Calculated properties

- VCoSi in Pnma, orthorhombic, (100)-plane biaxial strain: -3%: DFT (r2SCAN) average DOS within approximately ±0.4 eV of the Fermi level 0.581 states/eV per atom
- ordered W0.75Mo0.25Si2 in C2/m, monoclinic: DFT (PBEsol) average DOS within approximately ±0.4 eV of the Fermi level 0.125 states/eV per atom
- HfNb3Si4 in Pmmn, orthorhombic: DFT (PBEsol) average DOS within approximately ±0.4 eV of the Fermi level 0.485 states/eV per atom
- Mo3Sb7 in Im-3m, cubic, uniaxial strain ε = +1% along [111]: TPSS average DOS within approximately ±0.4 eV of the Fermi level 0.835 states/eV per atom
- WRu11 in R32, rhombohedral: PBEsol+SOC average DOS within approximately ±0.4 eV of the Fermi level 0.894 states/eV per atom
- MoV3S8 in C2/m, monoclinic: DFT-LDA average DOS within approximately ±0.4 eV of the Fermi level 0.749 states/eV per atom
- ordered Ni2Ge0.5Si0.5 in Pmmn, orthorhombic, uniaxial strain ε = +1.6% along [010]: DFT (PBE) average DOS within approximately ±0.4 eV of the Fermi level 0.547 states/eV per atom, ΔE vs. the undeformed cell 2.239 meV per atom, uniaxial normal stress (compression negative) 3.689 GPa
- LiNbS2 in P-6m2, hexagonal: DFT (PBEsol) average DOS within approximately ±0.4 eV of the Fermi level 0.327 states/eV per atom, ΔE relative to the P63/mmc configuration 282.9 meV per atom
- KC8 in Fddd, orthorhombic: RPBE (remark: doubtful) average DOS within approximately ±0.4 eV of the Fermi level 0.187 states/eV per atom
- Pb3ZrNb2O9 in Cmmm, orthorhombic, (001) biaxial strain, ε_∥ = +2.4%, ε_⊥ = 0: DFT (r2SCAN) average DOS within approximately ±0.4 eV of the Fermi level 0.329 states/eV per atom, ΔE vs. the undeformed cell 20.47 meV per atom, avg. in-plane stress (+ = tension) 9.229 GPa
- rocksalt ZrN: DFT (PBEsol) average DOS within approximately ±0.4 eV of the Fermi level 0.309 states/eV per atom, energy relative to the NiAs-type phase -372.9 meV per atom
- Co3NiSiGe in Pm, monoclinic: DFT (PBE) average DOS within approximately ±0.4 eV of the Fermi level 0.851 states/eV per atom, spin polarization near E_F -26.85 %, largest on-site spin moment 0.774 Bohr magnetons
- HfWTi2O8 in C222, orthorhombic: DFT (PBEsol) average DOS within approximately ±0.4 eV of the Fermi level 0.491 states/eV per atom, spin polarization near E_F 50.20 %, largest on-site spin moment 0.526 Bohr magnetons
- Ta6WSi7 in C2/m, monoclinic: DFT (PBEsol) average DOS within approximately ±0.4 eV of the Fermi level 0.374 states/eV per atom
- NbSi2C3 in P3m1, trigonal, fixed TiSi2C3 cell: DFT-LDA (remark: doubtful: the average over energy may be far from the value at the Fermi level itself, and can even change the other way) average DOS within approximately ±0.4 eV of the Fermi level 0.278 states/eV per atom
- Ta2NbMoCo8 in P3m1, trigonal, (0001)-plane biaxial strain: +1.6%: DFT (PBE) average DOS within approximately ±0.4 eV of the Fermi level 1.496 states/eV per atom, spin polarization near E_F -11.87 %, largest on-site spin moment 1.197 Bohr magnetons, ΔE vs. the undeformed cell 6.623 meV per atom, avg. in-plane stress (+ = tension) 5.944 GPa